Calculated properties

With DFT-LDA, we obtain for the (110) tetragonal Ti2Ag surface (space group I4/mmm, No. 139) (slab thickness = 16.1 Å) a calculated electronic band gap of 0.0 eV.
Calculations on the (11-20) rhombohedral ordered In0.2Ga0.4Al0.4P surface (space group R3m, No. 160) (slab thickness = 3.9 Å) with DFT (PBEsol) yield a calculated electronic band gap of 1.9 eV.
Calculations on monoclinic ordered In0.8Al0.2P0.6Sb0.1As0.3 (space group Pm, No. 6) with PET-MAD-S 1.6 (machine-learned potential) yield a volume of 26 Å3/atom.
Calculations on the (100) surface of GeSiO4 (space group Pmn21) (8.3 Å film) with DFT-LDA (remark: doubtful: it includes the strain energy of another functional's geometry) yield a surface formation energy of 2.6 J/m^2.